First-principles data

Within binary-encounter-Bethe (BEB) theory on G0W0 levels//ωB97X-D3(BJ), gaseous RuBr2(CO) (name: dibromo(carbonyl)ruthenium) (remark: not checked against measurements) is found to have a total electron-impact ionization cross section at 10 eV of 0.105 Å², a total electron-impact ionization cross section at 12 eV of 1.11 Å², a total electron-impact ionization cross section at 15 eV of 3.73 Å², a total electron-impact ionization cross section at 20 eV of 7.60 Å², a total electron-impact ionization cross section at 30 eV of 12.7 Å² and a total electron-impact ionization cross section at 50 eV of 16.4 Å².
gaseous BBr3(SMe2) (name: tribromo(dimethyl sulfide)boron) was studied in binary-encounter-Bethe (BEB) theory on G0W0 levels//ωB97X-D3(BJ) (remark: not checked against measurements), where its total electron-impact ionization cross section at 10 eV equals 0.0862 Å², its total electron-impact ionization cross section at 12 eV equals 1.93 Å², its total electron-impact ionization cross section at 15 eV equals 5.57 Å², its total electron-impact ionization cross section at 20 eV equals 11.6 Å², its total electron-impact ionization cross section at 30 eV equals 19.4 Å² and its total electron-impact ionization cross section at 50 eV equals 24.8 Å².
Within binary-encounter-Bethe (BEB) theory on G0W0 levels//ωB97X-D3(BJ), gaseous Sn(SH)4 (name: tetrakis(sulfanyl)tin) (remark: not checked against measurements) is found to have a total electron-impact ionization cross section at 10 eV of 0.0227 Å², a total electron-impact ionization cross section at 12 eV of 1.45 Å², a total electron-impact ionization cross section at 15 eV of 4.74 Å², a total electron-impact ionization cross section at 20 eV of 10.1 Å², a total electron-impact ionization cross section at 30 eV of 16.6 Å² and a total electron-impact ionization cross section at 50 eV of 20.6 Å².
Within binary-encounter-Bethe (BEB) theory on G0W0 levels//ωB97X-D3(BJ), gaseous SeMe(NiPr2) (name: (diisopropylamido)(methyl)selenium) (remark: not checked against measurements) is found to have a total electron-impact ionization cross section at 10 eV of 0.826 Å², a total electron-impact ionization cross section at 12 eV of 1.81 Å², a total electron-impact ionization cross section at 15 eV of 4.78 Å², a total electron-impact ionization cross section at 20 eV of 11.2 Å², a total electron-impact ionization cross section at 30 eV of 20.3 Å² and a total electron-impact ionization cross section at 50 eV of 27.2 Å².
gaseous MgCl(SMe) (name: chloro(methanethiolato)magnesium) was studied in binary-encounter-Bethe (BEB) theory on G0W0 levels//ωB97X-D3(BJ) (remark: not checked against measurements), where its total electron-impact ionization cross section at 10 eV equals 0.177 Å², its total electron-impact ionization cross section at 12 eV equals 1.03 Å², its total electron-impact ionization cross section at 15 eV equals 3.15 Å², its total electron-impact ionization cross section at 20 eV equals 6.54 Å², its total electron-impact ionization cross section at 30 eV equals 10.7 Å² and its total electron-impact ionization cross section at 50 eV equals 13.4 Å².
Within binary-encounter-Bethe (BEB) theory on G0W0 levels//ωB97X-D3(BJ), gaseous CoCl2(NCMe) (name: (acetonitrile)dichlorocobalt) (remark: not checked against measurements) is found to have a total electron-impact ionization cross section at 10 eV of 0.0101 Å², a total electron-impact ionization cross section at 12 eV of 0.713 Å², a total electron-impact ionization cross section at 15 eV of 2.56 Å², a total electron-impact ionization cross section at 20 eV of 5.77 Å², a total electron-impact ionization cross section at 30 eV of 10.7 Å² and a total electron-impact ionization cross section at 50 eV of 15.0 Å².
gaseous Bi(SiH3)2 (name: bis(silyl)bismuth) was studied in binary-encounter-Bethe (BEB) theory on G0W0 levels//ωB97X-D3(BJ) (remark: not checked against measurements), where its total electron-impact ionization cross section at 10 eV equals 0.631 Å², its total electron-impact ionization cross section at 12 eV equals 1.97 Å², its total electron-impact ionization cross section at 15 eV equals 4.67 Å², its total electron-impact ionization cross section at 20 eV equals 8.61 Å², its total electron-impact ionization cross section at 30 eV equals 13.2 Å² and its total electron-impact ionization cross section at 50 eV equals 15.3 Å².
gaseous Sc(tBu)Cl2 (name: (tert-butyl)dichloroscandium) was studied in binary-encounter-Bethe (BEB) theory on Hartree-Fock orbitals with an ωB97M-V threshold (remark: not checked against measurements), where its total electron-impact ionization cross section at 10 eV equals 0.282 Å², its total electron-impact ionization cross section at 12 eV equals 0.633 Å², its total electron-impact ionization cross section at 15 eV equals 2.65 Å², its total electron-impact ionization cross section at 20 eV equals 7.28 Å², its total electron-impact ionization cross section at 30 eV equals 13.7 Å² and its total electron-impact ionization cross section at 50 eV equals 18.9 Å².
gaseous ScH(NEtMe)2 (name: bis(ethylmethylamido)hydridoscandium) was studied in binary-encounter-Bethe (BEB) theory on G0W0 levels//ωB97X-D3(BJ) (remark: not checked against measurements), where its total electron-impact ionization cross section at 10 eV equals 0.821 Å², its total electron-impact ionization cross section at 12 eV equals 2.17 Å², its total electron-impact ionization cross section at 15 eV equals 5.16 Å², its total electron-impact ionization cross section at 20 eV equals 11.4 Å², its total electron-impact ionization cross section at 30 eV equals 20.1 Å² and its total electron-impact ionization cross section at 50 eV equals 26.8 Å².
gaseous SiMe3(dmp) (name: (3-dimethylaminopropyl)trimethylsilane) was studied in binary-encounter-Bethe (BEB) theory on G0W0 levels//ωB97X-D3(BJ) (remark: not checked against measurements), where its total electron-impact ionization cross section at 10 eV equals 0.243 Å², its total electron-impact ionization cross section at 12 eV equals 1.13 Å², its total electron-impact ionization cross section at 15 eV equals 4.13 Å², its total electron-impact ionization cross section at 20 eV equals 11.3 Å², its total electron-impact ionization cross section at 30 eV equals 21.4 Å² and its total electron-impact ionization cross section at 50 eV equals 29.3 Å².
Within binary-encounter-Bethe (BEB) theory on G0W0 levels//ωB97X-D3(BJ), gaseous Mg(EtCp)(OH) (name: (ethylcyclopentadienyl)(hydroxo)magnesium) (remark: not checked against measurements) is found to have a total electron-impact ionization cross section at 10 eV of 0.482 Å², a total electron-impact ionization cross section at 12 eV of 1.49 Å², a total electron-impact ionization cross section at 15 eV of 3.86 Å², a total electron-impact ionization cross section at 20 eV of 8.71 Å², a total electron-impact ionization cross section at 30 eV of 15.7 Å² and a total electron-impact ionization cross section at 50 eV of 21.2 Å².
Within binary-encounter-Bethe (BEB) theory on G0W0 levels//ωB97X-D3(BJ), gaseous MnCl (name: manganese monochloride) (remark: not checked against measurements) is found to have a total electron-impact ionization cross section at 10 eV of 0.311 Å², a total electron-impact ionization cross section at 12 eV of 0.811 Å², a total electron-impact ionization cross section at 15 eV of 2.05 Å², a total electron-impact ionization cross section at 20 eV of 3.81 Å², a total electron-impact ionization cross section at 30 eV of 5.90 Å² and a total electron-impact ionization cross section at 50 eV of 7.36 Å².
gaseous SnMe2(OMe)2 (name: dimethoxodimethyltin) was studied in binary-encounter-Bethe (BEB) theory on G0W0 levels//ωB97X-D3(BJ) (remark: not checked against measurements), where its total electron-impact ionization cross section at 10 eV equals 0.00867 Å², its total electron-impact ionization cross section at 12 eV equals 0.723 Å², its total electron-impact ionization cross section at 15 eV equals 2.40 Å², its total electron-impact ionization cross section at 20 eV equals 6.92 Å², its total electron-impact ionization cross section at 30 eV equals 13.4 Å² and its total electron-impact ionization cross section at 50 eV equals 18.8 Å².